Compound  Symmetry  Functional  Calculated band gap [eV]
NiPd2Sn2Co3  P-4m2  revTPSS  0.00